H-Si(110) surface with each top Si atom singly terminated, etch step (*Si)(*SiH)SiBr2 + HBr(g) → (*SiH)SiBr3 + *SiH (HBr breaking the Si-Si back bond; once the site has reacted with 1 HBr), 1.25 nm² cell
functional: r²SCAN+rVV10
new Si-Br bond length in the product: 2.22 angstrom
new Si-H bond length in the product: 1.49 angstrom